Simulation summary

magnesium–hafnium pair on the gallium sublattice at the 180-degree (21-30) domain wall in wurtzite-type GaN, stepped IDB* (a kink each 2½ cells), propagating through movement of those kinks, net defect charge 0, defect coordinates (0.333, 0.667, 0) and (-0.667, -0.333, 0) referred to the cell of the nonpolar parent phase, one defect in each 87 Å² of wall / r2SCAN+rVV10 (remark: not checked against measurements) / highest overall climb for the wall to pass the defect (easier direction) 1.273 eV / highest overall climb for the wall to pass the defect (harder direction) 1.347 eV / barrier for the same area of wall without the defect 1.138 eV
bare (001) surface of monoclinic HfO2, Al atom (bonded to O and 2 C, and to O of the surface) of intact adsorbed AlMe2(OiPr), areal coverage of 0.95 per square nanometer / HSE06 ΔSCF on r2SCAN+rVV10 geometries (remark: its lab check passed, but had no case like this; the surface is metastable, as it has a lower form; its calibration, in a metal, may not carry over; at best metastable, as a reacted form is lower; a bond of the surface opens) / core-level Al 2p3/2 binding energy (from the vacuum level of the adsorbate-free surface, calibrated to one measured line) 78.39 eV
metathesis reaction SnH3(CH3) + AlH3 → SnH4 + AlH2(CH3) in the gas phase / CCSD(T)//ωB97X-D3(BJ) (remark: not checked against measurements; its basis overbinds saddles with such heavy atoms, so the barrier is probably too low) / activation enthalpy at 298 K (from separated reactants, singlet path) 43.7 kJ/mol
gas-phase formation of W(CH3S)Cl5 and HCl from WCl6 and CH3SH by protonolysis / PBE0-D3(BJ)//ωB97X-D3(BJ) (remark: the same calculation in ωB97M-V missed its lab check on transition metals' reaction enthalpies) / reaction enthalpy at 298 K -1.6 kJ/mol